MoIr on 3C-SiC(001) by r²SCAN => energy per unit interface area 1.83 J/m^2
AuPb2/c-BN(001) metal-semiconductor junction by r²SCAN => energy per unit interface area 5.07 J/m^2
GdSi2/Si(100) metal-semiconductor junction, with interfacial P by r²SCAN => energy per unit interface area 0.53 J/m^2
Pt2Ga3/O-terminated diamond(110) metal-semiconductor junction by r²SCAN => energy per unit interface area 0.51 J/m^2
IrO2 on Ge(001) by r²SCAN => energy per unit interface area -1.20 J/m^2
RhPb/4H-SiC(000-1) metal-semiconductor junction by r²SCAN => energy per unit interface area 0.49 J/m^2
ScIr2/GaP(100) metal-semiconductor junction by r²SCAN => energy per unit interface area 0.20 J/m^2
LaPd5/3C-SiC(110) metal-semiconductor junction by r²SCAN => energy per unit interface area 1.08 J/m^2
Nb3Au/diamond(110) metal-semiconductor junction by r²SCAN => energy per unit interface area 3.19 J/m^2
V3B2 on BeTe(110) by r²SCAN => energy per unit interface area 2.24 J/m^2
Ta5Si3/Ge(100) metal-semiconductor junction by r²SCAN => energy per unit interface area 1.40 J/m^2
ZrBi/4H-SiC(0001) metal-semiconductor junction by r²SCAN => energy per unit interface area 1.56 J/m^2